DFT results

At the HISS level, the (11-20) surface of hexagonal IrCo intermetallic (P-6m2) (6.6 Å thick layer) shows a magnetic moment of 1.5 μB/atom.
According to mBEEF, the (110) surface of cubic HfCrRuAl intermetallic (F-43m) (15.4 Å thick layer) has a magnetic moment of 0.8 μB/atom.
At the PBEsol level, the (110) surface of cubic tungsten manganese silicide (WMn<sub>2</sub>Si) (Fm-3m) (8.1 Å thick layer) shows a magnetic moment of 0.3 μB/atom.
According to r2SCAN+rVV10, the (100) surface of monoclinic V<sub>3</sub>Co<sub>7</sub> intermetallic (C2/m) (6.2 Å thick layer) (remark: doubtful) has a magnetic moment of 0.3 μB/atom.
According to PBEsol, the (11-20) surface of hexagonal MnCo<sub>3</sub> intermetallic (P-6m2) (4.9 Å thick layer) (remark: doubtful: the cells may differ in a second way, such as a distortion that only some of them made, so their differences needn't come from the stated change) has a magnetic moment of 2.0 μB/atom.
According to PBEsol+SOC, trigonal gadolinium lanthanum oxide (GdLa<sub>2</sub>O<sub>3</sub>) (P-3m1) has a magnetic moment of 1.1 μB/atom.
According to SCAN+rVV10, the (110) surface of cubic TiFe<sub>2</sub>Rh intermetallic (F-43m) (6.2 Å thick layer) (remark: doubtful) has a magnetic moment of 1.2 μB/atom.
According to PBEsol, the (110) surface of MoMn2Al (Fm-3m) (6.2 Å film) has a magnetic moment of 0.7 μB/atom.
At the r2SCAN level, YMnFeSi2 (I-4m2) shows a magnetic moment of 0.6 μB/atom.
At the r2SCAN+rVV10 level, tetragonal FeRu<sub>3</sub>Ga<sub>4</sub> intermetallic (P4/mmm) shows a magnetic moment of 0.3 μB/atom.
According to rev-vdW-DF2, the (101) surface of tetragonal ScTa<sub>4</sub>Fe<sub>5</sub> intermetallic (P4/mmm) (8.9 Å thick layer) has a magnetic moment of 0.3 μB/atom.
At the r2SCAN level, the (11-20) surface of hexagonal Co<sub>3</sub>PdNi<sub>2</sub> intermetallic (P-6m2) (3.8 Å thick layer) shows a magnetic moment of 1.4 μB/atom.
At the HSE06 level, ZrCo2Al (Pm-3m) shows a magnetic moment of 0.5 μB/atom. Experiment gives ZrCo2Al (L2_1, Fm-3m) a saturation moment per atom of 0.152 μB.
According to HSE06, monoclinic Ni<sub>2</sub>Cu intermetallic (C2/c) (remark: doubtful: the cells may be in different spin or electronic states, so their differences needn't come from the stated change) has a magnetic moment of 0.6 μB/atom.
According to PBEsol, the (001) surface of orthorhombic silver copper fluoride (AgCuF<sub>3</sub>) (Pnma) (5.5 Å thick layer) (remark: doubtful) has a magnetic moment of 0.0 μB/atom.
According to AM05, TaMnNi6 (P4/mmm) has a magnetic moment of 0.5 μB/atom.
According to r2SCAN, the (010) surface of CoNiCu4 (Cm) (7.4 Å film) has a magnetic moment of 0.4 μB/atom.
At the r2SCAN-L level, rhombohedral Co<sub>3</sub>Ni<sub>2</sub> intermetallic (R-3m) shows a magnetic moment of 1.2 μB/atom. Measurements on Co0.6Ni0.4 (alloy, Fm-3m) find a saturation moment per atom of 1.33 μB.
At the HSE06 level, a (001) film of Ru2Co3 (about 13 Å thick ({110} on the underlying cubic axes), with Pd for the outermost Ru) shows a magnetic moment of 1.3 μB/atom.
At the PBEsol level, the hexagonal Mn<sub>2</sub>Co<sub>2</sub>SiGe(11-20) surface (P-6m2) (4.0 Å thick layer) shows a magnetic moment of 1.2 μB/atom.
According to r2SCAN, a (100) surface slab of ZrMnPt<sub>2</sub> intermetallic (thickness of about 8 Å, with substitution of the outermost Mn by Co) (remark: doubtful: the cell isn't fully relaxed) has a magnetic moment of 0.8 μB/atom.
At the mBEEF level, a (100) surface slab of TaSiP (~8 Å thick, indexed on the ordered crystal's axes, outermost Ta replaced by V) shows a magnetic moment of 0.1 μB/atom.
At the PBEsol level, the (100) surface of triclinic vanadium silver oxide (V<sub>2</sub>AgO<sub>6</sub>) (P-1) (10.4 Å thick layer) (remark: doubtful) shows a magnetic moment of 0.1 μB/atom.
According to r2SCAN, the (010) surface of monoclinic manganese rhenium oxide (Mn<sub>3</sub>ReO<sub>6</sub>) (P2<sub>1</sub>/c) (10.5 Å thick layer) (remark: not the ground state; doubtful) has a magnetic moment of 1.2 μB/atom.
According to PBEsol, tetragonal FeCu<sub>4</sub>Pd<sub>4</sub> intermetallic (I4/mmm) has a magnetic moment of 0.4 μB/atom.
According to r2SCAN, the (101) surface of Sc5Co4Ga (P4/mmm) (9.2 Å film) has a magnetic moment of 0.2 μB/atom.
According to r2SCAN, the (110) surface of tetragonal MgFe<sub>4</sub>Rh<sub>5</sub> intermetallic (P4/mmm) (4.2 Å thick layer) has a magnetic moment of 1.8 μB/atom.
According to TASK, the (100) surface of monoclinic copper nickel oxide (CuNiO<sub>2</sub>) (C2/m) (9.7 Å thick layer) has a magnetic moment of 0.7 μB/atom.
At the HSE12s level, a (001) surface slab of Nb<sub>2</sub>Co<sub>7</sub> intermetallic (thickness of about 12 Å, with substitution of the outermost Co by Ni) shows a magnetic moment of 1.2 μB/atom.
At the HSE06 level, Cs4CrSe4 (I-42m) shows a magnetic moment of 0.2 μB/atom.
At the PBEsol level, tetragonal NbNi<sub>8</sub> intermetallic (I4/mmm) shows a magnetic moment of 0.1 μB/atom.
At the vdW-DF-cx level, orthorhombic Cr<sub>2</sub>Co<sub>3</sub>Ni<sub>3</sub> intermetallic (Fmmm) (remark: doubtful) shows a magnetic moment of 0.2 μB/atom.